At the r2SCAN level, cubic CoCrFeSi in F-43m shows a relative change in magnetic moment per unit volumetric strain, (dM/M)/(dV/V) of 0.94 and a bulk modulus of 247 GPa.
According to r2SCAN, Sc2Cr2Si2C in C2/m has a relative change in magnetic moment per unit volumetric strain, (dM/M)/(dV/V) of 6.26 and a bulk modulus of 108 GPa.
At the r2SCAN level, orthorhombic CoNi3 in Cmmm shows a relative change in magnetic moment per unit volumetric strain, (dM/M)/(dV/V) of 0.56 and a bulk modulus of 218 GPa.
At the r2SCAN level, cubic AlCoY4 in F-43m shows a relative change in magnetic moment per unit volumetric strain, (dM/M)/(dV/V) of 9.95 and a bulk modulus of 57.6 GPa.
At the r2SCAN level, rhombohedral Co8GeMn4Si3 in R-3m shows a relative change in magnetic moment per unit volumetric strain, (dM/M)/(dV/V) of 0.27 and a bulk modulus of 231 GPa.
At the r2SCAN level, monoclinic Co2Sc3Sn4 in C2/m shows a relative change in magnetic moment per unit volumetric strain, (dM/M)/(dV/V) of 1.38 and a bulk modulus of 80.1 GPa.
At the r2SCAN level, monoclinic Co3Pt4V2 in C2/m shows a relative change in magnetic moment per unit volumetric strain, (dM/M)/(dV/V) of 1.81 and a bulk modulus of 215 GPa.
At the r2SCAN level, monoclinic Co4Ga2Y3 in C2/m shows a relative change in magnetic moment per unit volumetric strain, (dM/M)/(dV/V) of 1.18 and a bulk modulus of 90.2 GPa.
According to r2SCAN, hexagonal GeNi2Zr in P6_3/mmc has a relative change in magnetic moment per unit volumetric strain, (dM/M)/(dV/V) of 4.22 and a bulk modulus of 175 GPa.
At the r2SCAN level, trigonal O9RhSr3Ti2 in P-3m1 shows a relative change in magnetic moment per unit volumetric strain, (dM/M)/(dV/V) of 0.17 and a bulk modulus of 188 GPa.
At the r2SCAN level, tetragonal Co2PSiY in I4mm shows a relative change in magnetic moment per unit volumetric strain, (dM/M)/(dV/V) of 1.52 and a bulk modulus of 154 GPa.
At the r²SCAN+rVV10 level, MnHfTe4 in P2/m shows a relative change in magnetic moment per unit volumetric strain, (dM/M)/(dV/V) of 0.41 and a bulk modulus of 26.5 GPa.